Computed values

Calculations on In7PbSn (P312, trigonal) with PET-OMAD-S (machine-learned potential) yield a V/N of 26 Å³ per atom.
Calculations on elemental silicon-III (+5.4% [001]/[110] shear strain) with spline MEAM (force field) yield a ΔE vs. the undeformed cell of 14.03 meV atom⁻¹ and a shear stress component of 4.412 GPa.
Calculations on palladium monotelluride (PdTe) (R3m, rhombohedral) with DFT-PBEsol yield a D(E) averaged from about 0.2 eV below to about 0.2 eV above EF of 0.440 states/eV per atom.
Calculations on Hg2PbSe4Zn (Pm, monoclinic) with DFT-HSE06 yield a formation energy from the elements of -0.4 eV per atom.
Calculations on Cl6MgZn2 (C2/m, monoclinic) with HSE06+D3(BJ) yield a theoretical energy band gap of 6.0 eV.
With HSEsol, we obtain for GaGe3Ti2 (Amm2, orthorhombic) (biaxially strained by +0.8% in the (001) plane) a ΔE vs. the undeformed cell of 2.000 meV atom⁻¹ and a half-trace of the in-plane stress tensor (compression negative) of 2.534 GPa.
With DFT-PBEsol, we obtain for AlNbTiW (P4mm, tetragonal) (2.5 GPa) a D(E) averaged from about 0.2 eV below to about 0.2 eV above EF of 0.553 states/eV per atom and a mean carrier speed at the Fermi energy of 2.840 10⁵ m/s.
With DFT-r2SCAN, we obtain for AgNiSb2 (P-3m1) a product of resistivity and electron mean free path in the ab plane of 11.70 10⁻¹⁶ Ω m² and a ρ × λ parallel to the c axis of 21.99 10⁻¹⁶ Ω m².
With DFT-HSE06, we obtain for SrCr2Sb2 (P-3m1) a formation energy from the elements of -0.5 eV per atom.
With DFT-r2SCAN, we obtain for Mg5SSeTe3 (R3m) (+1.6% uniaxial strain along [0001], other dimensions held) (remark: without LO-TO splitting) a top zone-centre optical mode of 362 cm-1.
Calculations on As3GaIn3P (Cm, monoclinic) with r2SCANh yield a theoretical energy band gap of 0.7 eV.
With DFT (LDA), we obtain for CdPb2S3 (P-3m1, trigonal) a lowest zone-center optical phonon frequency (negative if imaginary) of 53.11 cm-1.